Calculated properties

## L12 Pt₃Sn, biaxially strained by -2.25% in the (110) plane
GGA-PBE results
lowest optical phonon frequency at Γ (imaginary shown as negative): 69.55 cm-1

## rhombohedral BaPb₂C₂O₆F₂ (#166), biaxially strained by -2.25% in the (10-10) plane
HSE06@PBE results
theoretical minimum vertical band gap: 5.249 eV